An O atom (of a hydroxyl; neighbours Ga at 1.87 Å (which has 4 O), In at 2.14 Å (6 O); H at 1.022 Å; 1.02 Å from the defect) at interstitial H (charge +1; as a hydroxyl; nearest metals Ga at 2.3 Å, Zn at 2.5 Å, Zn at 2.7 Å, In at 2.8 Å and In at 3.5 Å) in amorphous InGaZnO4 cooled from the melt at 270 K/ps (spectrum broadened by 1 eV, photon energies calibrated using the experimental ZnO peak) was studied in r²SCAN with half a core hole (remark: such values missed their lab check; a learned potential made the glass; includes a lasting rearrangement of the glass), where its oxygen K-edge XAS onset (0.25 Mb cross-section threshold) equals 533.37 eV, its O K-edge absorption centroid position in the 528–548 eV window equals 540.35 eV, its energy of the 1st of 2 peaks in the oxygen K-edge X-ray absorption spectrum equals 536.3 eV and its O K-edge photoabsorption peak location (no. 2 of 2) equals 542.1 eV.
An O atom (neighbours Zn at 2.00 Å (which has 5 O), In at 2.10 Å (4 O), In at 2.30 Å (5 O), In at 2.31 Å (5 O); 2.6 Å from the defect) at an O vacancy (charge 0; the missing O was bonded to 1 In, 1 Ga and 1 Zn; nearest metals Ga at 1.6 Å, Zn at 1.7 Å, In at 2.3 Å, In at 3.0 Å and Zn at 3.1 Å) in amorphous In-Ga-Zn oxide (In:Ga:Zn = 4:2:3) (1 eV broadening, energy scale calibrated to ZnO's measured peak) was studied in LAK with a full core hole on r²SCAN geometries (remark: such values missed their lab check; a learned potential made the glass), where its oxygen K-edge XAS onset (0.25 Mb cross-section threshold) equals 530.95 eV, its O K-edge absorption centroid position in the 528–548 eV window equals 538.18 eV, its energy of the 1st of 3 peaks in the oxygen K-edge X-ray absorption spectrum equals 534.7 eV, its O K-edge photoabsorption peak location (no. 2 of 3) equals 537.4 eV and its O K-edge XANES peak position (peak 3 of 3) equals 542.7 eV.
Within r²SCAN with a full core hole, an O atom (neighbours In at 2.04 Å (which has 4 O), In at 2.08 Å (6 O), In at 2.15 Å (5 O); 2.31 Å from the defect) at an O vacancy (charge 0; the missing O was bonded to 4 In; nearest metals In at 1.8 Å, In at 2.0 Å, In at 2.6 Å, In at 3.0 Å and In at 3.7 Å) in amorphous In2O3 (1 eV broadening, energy scale calibrated to ZnO's measured peak) (remark: such values missed their lab check; a learned potential made the glass; it may ionize in a larger cell) is found to have an oxygen K-edge XAS onset (0.25 Mb cross-section threshold) of 530.98 eV, an O K-edge absorption centroid position in the 528–548 eV window of 538.23 eV, an energy of the 1st of 4 peaks in the oxygen K-edge X-ray absorption spectrum of 532.7 eV, an O K-edge photoabsorption peak location (no. 2 of 4) of 534.4 eV, an O K-edge XANES peak position (peak 3 of 4) of 537.3 eV and a 4th peak energy in O K-XANES (of 4 peaks) of 539.8 eV.
An O atom (neighbours Zn at 1.90 Å (which has 4 O), In at 2.15 Å (5 O), In at 2.17 Å (6 O), In at 2.35 Å (6 O)) in a-In–Ga–Zn–O with cation ratio In:Ga:Zn = 3:1:2 (quenched sample no. 3, free of defects, convolved with a 1 eV broadening function, energies calibrated on the observed peak of ZnO) was studied in LAK with a full core hole on r²SCAN geometries (remark: such values missed their lab check; a learned potential made the glass), where its oxygen K-edge XAS onset (0.25 Mb cross-section threshold) equals 532.01 eV, its O K-edge absorption centroid position in the 528–548 eV window equals 538.14 eV, its energy of the 1st of 2 peaks in the oxygen K-edge X-ray absorption spectrum equals 533.6 eV and its O K-edge photoabsorption peak location (no. 2 of 2) equals 537.6 eV.
An O atom (neighbours Ga at 1.83 Å (which has 4 O), In at 2.03 Å (5 O), In at 2.15 Å (6 O)) in a-In–Ga–Zn–O with cation ratio In:Ga:Zn = 5:1:3 (quenched sample no. 3, free of defects, convolved with a 1 eV broadening function, energies calibrated on the observed peak of ZnO) was studied in r²SCAN with half a core hole (remark: such values missed their lab check; a learned potential made the glass), where its oxygen K-edge XAS onset (0.25 Mb cross-section threshold) equals 532.02 eV, its O K-edge absorption centroid position in the 528–548 eV window equals 538.96 eV, its energy of the 1st of 4 peaks in the oxygen K-edge X-ray absorption spectrum equals 533.6 eV, its O K-edge photoabsorption peak location (no. 2 of 4) equals 536.2 eV, its O K-edge XANES peak position (peak 3 of 4) equals 538.4 eV and its 4th peak energy in O K-XANES (of 4 peaks) equals 545.6 eV.
An O atom (neighbours Ga at 1.90 Å (which has 5 O), In at 2.09 Å (5 O), In at 2.22 Å (6 O)) in a-In–Ga–Zn–O with cation ratio In:Ga:Zn = 1:3:2 (quenched sample no. 2, free of defects, convolved with a 1 eV broadening function, energies calibrated on the observed peak of ZnO) was studied in LAK with a full core hole on r²SCAN geometries (remark: such values missed their lab check; a learned potential made the glass), where its oxygen K-edge XAS onset (0.25 Mb cross-section threshold) equals 531.42 eV, its O K-edge absorption centroid position in the 528–548 eV window equals 538.56 eV, its energy of the 1st of 4 peaks in the oxygen K-edge X-ray absorption spectrum equals 533.0 eV, its O K-edge photoabsorption peak location (no. 2 of 4) equals 541.3 eV, its O K-edge XANES peak position (peak 3 of 4) equals 543.2 eV and its 4th peak energy in O K-XANES (of 4 peaks) equals 546.2 eV.
An O atom (neighbours Ga at 1.85 Å (which has 4 O), Ga at 1.87 Å (4 O), Zn at 2.09 Å (3 O); 3.16 Å from the defect) at an O vacancy (charge 0; the missing O was bonded to 1 In, 1 Ga and 2 Zn; nearest metals Zn at 1.6 Å, Ga at 1.8 Å, Zn at 1.8 Å, In at 2.9 Å and Zn at 3.4 Å) in amorphous In-Ga-Zn oxide (In:Ga:Zn = 2:1:2) (1 eV broadening, energy scale calibrated to ZnO's measured peak) was studied in LAK with a full core hole on r²SCAN geometries (remark: such values missed their lab check; a learned potential made the glass), where its oxygen K-edge XAS onset (0.25 Mb cross-section threshold) equals 532.43 eV, its O K-edge absorption centroid position in the 528–548 eV window equals 538.40 eV, its energy of the 1st of 4 peaks in the oxygen K-edge X-ray absorption spectrum equals 534.0 eV, its O K-edge photoabsorption peak location (no. 2 of 4) equals 536.6 eV, its O K-edge XANES peak position (peak 3 of 4) equals 538.5 eV and its 4th peak energy in O K-XANES (of 4 peaks) equals 543.8 eV.
An O atom (neighbours In at 2.08 Å (which has 5 O), In at 2.11 Å (6 O), In at 2.16 Å (5 O)) in amorphous In-Ga-Zn oxide (In:Ga:Zn = 3:1:1) (defect-free, quenched sample 3, 1 eV broadening, energy scale calibrated to ZnO's measured peak) was studied in r²SCAN with a full core hole (remark: such values missed their lab check; a learned potential made the glass), where its oxygen K-edge XAS onset (0.25 Mb cross-section threshold) equals 531.30 eV, its O K-edge absorption centroid position in the 528–548 eV window equals 538.06 eV, its energy of the 1st of 3 peaks in the oxygen K-edge X-ray absorption spectrum equals 532.8 eV, its O K-edge photoabsorption peak location (no. 2 of 3) equals 536.8 eV and its O K-edge XANES peak position (peak 3 of 3) equals 543.8 eV.
Within LAK with a full core hole on r²SCAN geometries, the mean spectrum of 8 random O atoms in a-In–Ga–Zn–O with cation ratio In:Ga:Zn = 5:1:6 (quenched sample no. 2, free of defects, convolved with a 1 eV broadening function, energies calibrated on the observed peak of ZnO) (remark: such values missed their lab check; a learned potential made the glass) is found to have an oxygen K-edge XAS onset (0.25 Mb cross-section threshold) of 531.45 eV, an O K-edge absorption centroid position in the 528–548 eV window of 538.32 eV, an energy of the 1st of 2 peaks in the oxygen K-edge X-ray absorption spectrum of 533.9 eV and an O K-edge photoabsorption peak location (no. 2 of 2) of 537.9 eV.
An O atom (neighbours In at 2.11 Å (which has 5 O), In at 2.12 Å (6 O), In at 2.21 Å (5 O), In at 2.32 Å (6 O)) in amorphous In-Ga-Zn oxide (In:Ga:Zn = 2:1:1) (defect-free, quenched sample 4, 1 eV broadening, energy scale calibrated to ZnO's measured peak) was studied in r²SCAN with half a core hole (remark: such values missed their lab check; a learned potential made the glass), where its oxygen K-edge XAS onset (0.25 Mb cross-section threshold) equals 531.40 eV, its O K-edge absorption centroid position in the 528–548 eV window equals 538.28 eV, its energy of the 1st of 3 peaks in the oxygen K-edge X-ray absorption spectrum equals 533.3 eV, its O K-edge photoabsorption peak location (no. 2 of 3) equals 535.8 eV and its O K-edge XANES peak position (peak 3 of 3) equals 540.2 eV.
Within r²SCAN with a full core hole, an O atom (neighbours Ga at 1.83 Å (which has 4 O), Ga at 1.99 Å (5 O), Ga at 2.09 Å (5 O), Ga at 2.09 Å (5 O)) in amorphous Ga2O3 (defect-free, quenched sample 3, 1 eV broadening, energy scale calibrated to ZnO's measured peak) (remark: such values missed their lab check; a learned potential made the glass) is found to have an oxygen K-edge XAS onset (0.25 Mb cross-section threshold) of 533.12 eV, an O K-edge absorption centroid position in the 528–548 eV window of 539.06 eV, an energy of the 1st of 2 peaks in the oxygen K-edge X-ray absorption spectrum of 534.8 eV and an O K-edge photoabsorption peak location (no. 2 of 2) of 538.1 eV.
An O atom (neighbours Zn at 1.91 Å (which has 4 O), Zn at 1.93 Å (4 O), Zn at 2.00 Å (4 O), In at 2.11 Å (6 O)) in a-In-Zn-O (cation ratio In:Zn = 1:3) (quenched sample no. 3, free of defects, convolved with a 1 eV broadening function, energies calibrated on the observed peak of ZnO) was studied in r²SCAN with a full core hole (remark: such values missed their lab check; a learned potential made the glass), where its oxygen K-edge XAS onset (0.25 Mb cross-section threshold) equals 532.26 eV, its O K-edge absorption centroid position in the 528–548 eV window equals 538.45 eV, its energy of the 1st of 2 peaks in the oxygen K-edge X-ray absorption spectrum equals 534.5 eV and its O K-edge photoabsorption peak location (no. 2 of 2) equals 537.3 eV.
An O atom (neighbours In at 2.09 Å (which has 5 O), In at 2.16 Å (6 O), In at 2.19 Å (6 O), In at 2.38 Å (5 O)) in a-In–Ga–Zn–O with cation ratio In:Ga:Zn = 10:1:1 (quenched sample no. 4, free of defects, convolved with a 1 eV broadening function, energies calibrated on the observed peak of ZnO) was studied in LAK with a full core hole on r²SCAN geometries (remark: such values missed their lab check; a learned potential made the glass), where its oxygen K-edge XAS onset (0.25 Mb cross-section threshold) equals 531.84 eV, its O K-edge absorption centroid position in the 528–548 eV window equals 538.07 eV, its energy of the 1st of 2 peaks in the oxygen K-edge X-ray absorption spectrum equals 533.5 eV and its O K-edge photoabsorption peak location (no. 2 of 2) equals 539.1 eV.
Within LAK with a full core hole on r²SCAN geometries, an O atom (of a hydroxyl; neighbours Zn at 1.96 Å (which has 4 O), Zn at 2.03 Å (5 O), Zn at 2.07 Å (5 O); H at 1.017 Å; 1.02 Å from the defect) at interstitial H (charge +1; as a hydroxyl; nearest metals Zn at 2.2 Å, Zn at 2.4 Å, Zn at 2.5 Å, In at 2.6 Å and In at 2.7 Å) in amorphous In-Zn oxide (In:Zn = 1:1) (1 eV broadening, energy scale calibrated to ZnO's measured peak) (remark: such values missed their lab check; a learned potential made the glass; includes a lasting rearrangement of the glass) is found to have an oxygen K-edge XAS onset (0.25 Mb cross-section threshold) of 533.57 eV, an O K-edge absorption centroid position in the 528–548 eV window of 539.62 eV, an energy of the 1st of 2 peaks in the oxygen K-edge X-ray absorption spectrum of 536.1 eV and an O K-edge photoabsorption peak location (no. 2 of 2) of 538.8 eV.
An O atom (neighbours Zn at 1.89 Å (which has 4 O), In at 2.05 Å (6 O), In at 2.12 Å (6 O)) in a-In–Ga–Zn–O with cation ratio In:Ga:Zn = 2:2:1 (quenched sample no. 3, free of defects, convolved with a 1 eV broadening function, energies calibrated on the observed peak of ZnO) was studied in LAK with a full core hole on r²SCAN geometries (remark: such values missed their lab check; a learned potential made the glass), where its oxygen K-edge XAS onset (0.25 Mb cross-section threshold) equals 531.50 eV, its O K-edge absorption centroid position in the 528–548 eV window equals 538.58 eV, its energy of the 1st of 3 peaks in the oxygen K-edge X-ray absorption spectrum equals 533.0 eV, its O K-edge photoabsorption peak location (no. 2 of 3) equals 539.4 eV and its O K-edge XANES peak position (peak 3 of 3) equals 543.2 eV.
An O atom (of a hydroxyl; neighbours Zn at 1.99 Å (which has 4 O), Zn at 2.03 Å (4 O), Zn at 2.09 Å (4 O); H at 0.967 Å; 0.97 Å from the defect) at interstitial H (charge +1; as a hydroxyl; nearest metals Zn at 2.5 Å, Zn at 2.5 Å, Zn at 2.5 Å, Ga at 3.2 Å and Ga at 3.2 Å) in amorphous In-Ga-Zn oxide (In:Ga:Zn = 1:2:1) (1 eV broadening, energy scale calibrated to ZnO's measured peak) was studied in r²SCAN with half a core hole (remark: such values missed their lab check; a learned potential made the glass), where its oxygen K-edge XAS onset (0.25 Mb cross-section threshold) equals 534.48 eV, its O K-edge absorption centroid position in the 528–548 eV window equals 540.29 eV, its energy of the 1st of 2 peaks in the oxygen K-edge X-ray absorption spectrum equals 537.3 eV and its O K-edge photoabsorption peak location (no. 2 of 2) equals 544.3 eV.